DFT results

Compound  Space group  Theory  Bulk modulus [GPa]
Sr<sub>5</sub>BiNi<sub>2</sub>O<sub>10</sub>  I4/mmm  r2SCAN+U  109